Computed values

| Crystal | Symmetry | System | Functional | Remark | Result |
|---|---|---|---|---|---|
| Cd2Hg2Zn2Se3S3 | #7 | 2/2 superlattice | Stillinger-Weber (force field) | - | bulk modulus B 65 GPa |
| GeSb2Se4 | - | 2D form | rSCAN | doubtful | electron affinity (EA) 5.58 eV |